According to DFT-r2SCAN, Y2IrGa (space group P21/m) has a 4p orbital population per Ga atom (occupied states) of 2.3 and a gallium 4p band centre (filled states only, Fermi level at zero) of -2.21 eV.
At the DFT-r2SCAN level, beta-LaSc3(BO3)4 (space group R32) shows a me* of 5.90 m0.
At the DFT-r2SCAN level, HgRb₂F₅ (space group C2/c, No. 15) shows a 11 component of the elastic stiffness tensor in Voigt notation of 39.3 GPa, a 12 component of the elastic stiffness tensor in Voigt notation of 20.1 GPa, a 13 component of the elastic stiffness tensor in Voigt notation of 23.8 GPa, a 22 component of the elastic stiffness tensor in Voigt notation of 42.3 GPa, a 23 component of the elastic stiffness tensor in Voigt notation of 30.9 GPa and a 33 component of the elastic stiffness tensor in Voigt notation of 46.6 GPa.
According to r2SCAN+SOC, orthorhombic-II hafnium dioxide has a spin splitting ΔEVB of 0.00 meV, a valence-band linear Rashba/Dresselhaus spin-splitting coefficient of 0.00 eV Å, a SOC-induced conduction-band spin splitting of 0.00 meV and a linear spin-splitting coefficient of the conduction band of 0.00 eV Å.
At the DFT-r2SCAN level, Zn₂CaK₃F₉ (space group P3̄m1, No. 164) shows an electron mass m* in the basal (ab) plane of 0.52 m0 and an electron m* (∥ c) of 0.58 m0.
According to DFT-r2SCAN, Sn₆Ni₄Y (space group I4̄2m, No. 121) has a minimum nickel–tin bond distance d_min of 2.51 Å and a minimum yttrium–nickel bond distance d_min of 3.16 Å.
According to DFT-r2SCAN, Ag₂ZrB₂O₆ (space group C2/m, No. 12) has an effective mass of electrons at an angle of 5° to the crystallographic c axis of 0.41 m0, an electron effective mass me* along the b direction of 0.42 m0 and a CB effective mass me* at 5° from the a* direction of 0.54 m0.
According to r2SCAN shifted to the HSE06 gap, BaCuCm2O5 (space group P4/mbm) has an ordinary refractive index at 589 nm of 2.22 and a c-axis refractive index at 589 nm of 2.26.
According to DFT-r2SCAN, Fe2Pd3Au (space group P4/mmm) has a logarithmic derivative of the magnetic moment with respect to volume of 0.31 and a bulk modulus of elasticity of 172 GPa.
At the r2SCAN+rVV10 level, Re₃RbBr₁₀ (space group C2/m, No. 12) shows a calculated band-gap energy of 1.04 eV.
According to DFT-HSE06, C₁₆H₁₂Br₂CuN₄ (space group P1̄, No. 2) has a calculated band-gap energy of 2.80 eV.
According to r2SCAN+U, ilmenite-type MnSnO3 (space group R-3) has an electron mass m* in the basal (ab) plane of 0.29 m0 and an electron m* (∥ c) of 0.32 m0.
According to DFT-r2SCAN, Au₄MgY₂Ca (space group R3̄m, No. 166) has a 4d orbital population per Y atom (occupied states) of 2.4, an yttrium 4d band centre (filled states only, Fermi level at zero) of -2.56 eV, a 5d orbital population per Au atom (occupied states) of 9.7 and a gold 5d band centre (filled states only, Fermi level at zero) of -4.90 eV.
According to DFT-r2SCAN, GaCuBaGe₂ (space group I4̄m2, No. 119) has a formation energy from the elements of -0.38 eV atom⁻¹.
According to DFT-HSE06, langbeinite-type Mo₃Ni₂Cs₂O₁₂ has a magnitude of the largest Ni magnetic moment within atomic spheres of 1.74 μ_B.
According to r2SCAN shifted to the HSE06 gap, PuNaK₂F₈ (space group I4/mmm, No. 139) has a n∞ of 1.54, an electronic contribution to the dielectric constant of 2.38, an index of refraction n for 589 nm light of 1.57, a long-wavelength birefringence of 0.002, a birefringence value (Δn) at λ = 589 nm of 0.002 and an Abbe's number of 33.
At the r2SCAN+rVV10 shifted to the HSE06 gap level, Ag₂PoI₄ (space group I4/m, No. 87) shows a calculated excess of the optical onset over the energy gap of 0.24 eV, an energy at which direct absorption first reaches 10 per micrometre of 2.99 eV, a direct contribution to the absorption coefficient at 589 nm of 0.00 per μm and a maximum theoretical PV efficiency for a 0.5-micrometer-thick absorber (direct absorption only) of 11.5 %.
According to r2SCAN+rVV10 shifted to the HSE06 gap, In₂SrSe₂S₂ (space group Cccm, No. 66) has an energy at which direct absorption first reaches 1 per micrometre of 3.05 eV, a calculated excess of the optical onset over the energy gap of 0.12 eV, an energy at which direct absorption first reaches 10 per micrometre of 3.62 eV, a direct contribution to the absorption coefficient at 589 nm of 0.00 per μm and a maximum theoretical PV efficiency for a 0.5-micrometer-thick absorber (direct absorption only) of 4.0 %.
According to DFT-HSE06, Ir₂SrBaN₂ (space group P4̄m2, No. 115) has a calculated Eg (with SOC) of 0.00 eV.
At the DFT-r2SCAN level, MnTbB₄ (space group Pbam, No. 55) (remark: 4f moments left out) shows a logarithmic derivative of the magnetic moment with respect to volume of 2.45 and a bulk modulus of elasticity of 186 GPa.
At the r2SCAN+rVV10 level, Rb3Ce2PuTe6 (space group C2/m) shows a DOS effective mass md* of the conduction band of 8.1 m0, a Nc at 300 K of 5.8e+20 cm^-3, an energy of the next same-spin conduction band above the lowest conduction band of 0.04 eV, an energy separation to the opposite-spin conduction band minimum of 0.55 eV, a density-of-states mass md* for holes of 17 m0 and a Nv at 300 K of 1.8e+21 cm^-3.
According to r2SCAN+U, chromium orthovanadate-III has a mean net atomic charge of Cr from Bader analysis of 1.94 e, a mean net atomic charge of V from Bader analysis of 2.29 e and a mean net atomic charge of O from Bader analysis of -1.06 e.
At the DFT-r2SCAN level, Zn₃HgS₄ (space group P4̄3m, No. 215) shows a 11 component of the elastic stiffness tensor in Voigt notation of 95.9 GPa, a 12 component of the elastic stiffness tensor in Voigt notation of 61.6 GPa and a 44 component of the elastic stiffness tensor in Voigt notation of 38.6 GPa.
According to DFT-r2SCAN, Ga₅In₂Mg₅ (space group C2/m, No. 12) has a density of states at the Fermi energy of 0.34 per eV per atom.
According to r2SCAN+rVV10, Cd₂Sr₂KSb₃ (space group Pnma, No. 62) has a 44 component of the elastic stiffness tensor in Voigt notation of 30.8 GPa, a 55 component of the elastic stiffness tensor in Voigt notation of 18.6 GPa and a 66 component of the elastic stiffness tensor in Voigt notation of 24.2 GPa.
According to DFT-r2SCAN, RuCd₃Na₃O₈ (space group R3̄m, No. 166) has a principal EFG component Vzz at the Na site of -0.83 ×10²¹ V/m², a (Vxx − Vyy)/Vzz at the Na site of 0.19, an abs(CQ) for Na of 2.09 MHz, a highest pure quadrupole resonance frequency of sodium of 1.05 MHz, a principal EFG component Vzz at the Cd site of 10.3 ×10²¹ V/m² and a (Vxx − Vyy)/Vzz at the Cd site of 0.86.
At the r2SCAN+rVV10 shifted to the HSE06 gap level, K₂BrCl (space group R3̄m, No. 166) shows an energy at which direct absorption first reaches 1 per micrometre of 5.89 eV, a calculated excess of the optical onset over the energy gap of 0.03 eV, an energy at which direct absorption first reaches 10 per micrometre of 6.84 eV, a direct contribution to the absorption coefficient at 589 nm of 0.00 per μm and a maximum theoretical PV efficiency for a 0.5-micrometer-thick absorber (direct absorption only) of 0.0 %.
According to r2SCAN+rVV10, Ba2SrYS4 (space group P2/m) has a G of 36.1 GPa, an E-modulus of 90.3 GPa, a lateral contraction ratio ν of 0.25, a crystal density of 4.37 g/cm^3, a bulk modulus of elasticity of 60.1 GPa and an elastic anisotropy index Aᵁ of 1.1.
Experiment gives ZrS2 (P-3m1) a band gap of 1.68 eV (1T). At the GW (G₀W₀@r2SCAN) level, 1T-zirconium(IV) sulfide shows a calculated minimum direct energy gap of 2.61 eV, a quasiparticle residue at the top of the valence band of 0.75, a quasiparticle weight at the conduction band minimum of 0.76, a calculated Eg (with SOC) of 1.93 eV and a calculated lowest direct bandgap including spin-orbit interaction of 2.60 eV.
At the DFT-r2SCAN level, Sc₂PbK₂O₆ (space group C2/m, No. 12) shows a me* of 0.85 m0.
According to r2SCAN+U, MnV2O6 (space group C2/m) has a spin splitting between the valence band edges of 1.47 eV and an energy of the other spin channel's band edge above the conduction band minimum of 0.22 eV.
At the r2SCAN+U level, RbCr3O5 (space group C2/m) shows a calculated minimum direct energy gap of 2.64 eV.